Calculations on TiSiC2 [P6_3mc] with PBEsol yield a θD from elastic constants of 679.5 K.

Calculations on HfPtPd2 [P4/mmm] with PBEsol yield a θD from elastic constants of 348.0 K.

Calculations on MgAuPd2 [P4/mmm] with PBEsol yield a θD from elastic constants of 287.6 K.

Calculations on ordered In0.4Al0.6Sb [Imm2] with PET-MAD-S 1.6 (machine-learned potential) yield a θD from elastic constants of 231.0 K.

Calculations on Zn2AlBiO6 [R3] with PBEsol yield a θD from elastic constants of 392.3 K.

Calculations on Ti3Mo [Cmcm] with PBEsol yield a θD from elastic constants of 311.7 K. Experiment gives Ti0.75Mo0.25 (alloy, bcc (β), Im-3m) a Debye temperature of 320 K (calorimetric, low-temperature specific heat).

Calculations on Sn3Si2Ge [Imm2] with GFN1-xTB (tight binding) yield a θD from elastic constants of 227.4 K.

Calculations on BaHfAs2 [R-3m] with PBEsol yield a θD from elastic constants of 258.8 K.

With PBEsol, we obtain for Pb3ZnSSe3 [Amm2] a θD from elastic constants of 170.5 K.

Calculations on InGa2AlP4 [I-4] with r²SCAN yield a θD from elastic constants of 423.7 K.

Calculations on SnPbScI7 [Cm] with PBEsol yield a θD from elastic constants of 122.3 K.

Calculations on Pt5PdGe2Si [Amm2] with PBEsol yield a θD from elastic constants of 247.4 K.

With vdW-DF, we obtain for RbK2I3 [P-3m1] a θD from elastic constants of 128.9 K.

With r²SCAN, we obtain for GaSc2Al3N6 [P3m1] a θD from elastic constants of 930.9 K.

Calculations on ordered ZnSe0.5Te0.5 [Pmmn] with PBEsol yield a θD from elastic constants of 269.1 K.

With BEEF-vdW, we obtain for LiIn2AsTe2 [I-4m2] a θD from elastic constants of 179.4 K.

Calculations on ZrTiAu [I4mm] with HSE06 yield a θD from elastic constants of 315.1 K.

With PET-OMAD-S (machine-learned potential), we obtain for AlVO4 [Cmcm] a θD from elastic constants of 725.4 K.

With PBEsol, we obtain for Ta4WMoPt2 [Amm2] a θD from elastic constants of 280.3 K.

With PET-OMat-S (machine-learned potential), we obtain for Li2In2SeS3 [C2] a θD from elastic constants of 245.8 K.

With PET-MAD-S 1.6 (machine-learned potential), we obtain for In3As2Sb [Pmn2_1] a θD from elastic constants of 215.3 K.

With PBEsol, we obtain for ordered In0.75Ga0.25Sb [Pm] a θD from elastic constants of 200.8 K.

Calculations on ScGaAl2N4 [P-42m] with PBEsol yield a θD from elastic constants of 643.1 K.

With PBEsol, we obtain for Sr2PtH4 [I4/mmm] a θD from elastic constants of 283.0 K.